reaction Ru(chd)(CO)* → Ru(chd)* + CO* on Ru(10-15), chd: 1,3-cyclohexadiene by r2SCAN+rVV10//rev-vdW-DF2 (remark: the same calculation in rev-vdW-DF2 missed its lab check) -> E_TS − E_IS, with the adsorbed reactant as initial state 0.22 eV
copper dialuminide in I4/mcm, free-standing (110) slab, 0.99 nm thick,, ordered nitrogen adsorption at 4.9 atoms/nm² on the upper face of a slab of 9 atomic planes, each side ending in Al initially 1.35 Å from the Al plane beneath by RPBE on rescaled r2SCAN geometries (remark: this method missed its lab check on elements' work functions) -> (Φ_top + Φ_bottom)/2 4.32 eV
lone In atom on a substrate-free pristine 1H-TaS₂ single layer by r2SCAN+rVV10 on rev-vdW-DF2 geometries (remark: this method missed its lab check; noisy, as this method makes the sheet falsely magnetic) -> maximum binding energy over all sites, relative to the free atom (positive = bound) 3.04 eV, ΔE_TS for atom permeation, referenced to the gas-phase atom 2.68 eV
gas-phase reaction WOF2 → WOF + F by r2SCAN+rVV10//PBE0-D3(BJ) -> reaction enthalpy at 298 K 591.1 kJ mol⁻¹
Mg substituting for Si in a stack of amorphous SiO₂ sandwiched between Mo(110) electrodes, with 1.8 nm⁻² of excess O, interface #1, 3.2 Å from the electrode's outermost atomic layer, in amorphous SiO₂, CN = 4 (O), 8.9×10¹³/cm² by PBEsol (remark: one site in one model; includes another atom's leaving its site; includes a wider rearrangement of the stack; not checked against measurements) -> formation energy at the electrode's Fermi level (against hcp Mg and Si) -2.18 eV
baddeleyite (zirconium dioxide), Te atom occupying an O lattice site, O site surrounded by 3 Zr atoms averaging 2.09 Å away, m_tot(q = +2) = 0 μB, m_tot(q = +1) = 1 μB, q = +1 not in its ground-state configuration by HSE06 + one-dimensional multiphonon theory (remark: it has rearranged away from the named sites; one charge is never the lowest (negative U); from an extrapolated curve; near or past the s-wave limit, so it only shows fast capture; depends on where the coupling is taken; such values missed their lab check badly, and real capture can be far faster) -> direct non-radiative multiphonon capture cross-section for electrons at room temperature, defect initially in charge state +2 1.5e-13 cm², direct non-radiative multiphonon capture cross-section for electrons at 150 K, defect initially in charge state +2 2.3e-13 cm², direct non-radiative multiphonon capture cross-section for electrons at 450 K, defect initially in charge state +2 1.2e-13 cm², nonradiative electron capture coefficient at room temperature, direct multiphonon emission, for a center initially in charge state +2 1e-06 cm³/s, thermal activation energy of σ_n near 300 K, electron capture at q = +2 -0.01 eV
IrAl(110) slab with one Pt atom substituted at the Al site 2.2 Å below its Al/Ir-terminated surface by rev-vdW-DF2 (remark: this method missed its lab check on pure metals) -> substitution energy of Pt for Al relative to bulk Pt and bulk Al 3.10 eV, segregation energy relative to the equivalent site 4.4 Å below the surface (negative if this site is favored) -0.34 eV
Mo(110) with adsorbed MoO₂(C₂H₄)I by rev-vdW-DF2 -> net charge of the adsorbed species by Bader analysis -2.61 e, work function shift on adsorption at 1 adsorbate per 1.12 nm² -0.79 eV, highest harmonic wavenumber of the adsorbate 2996 cm⁻¹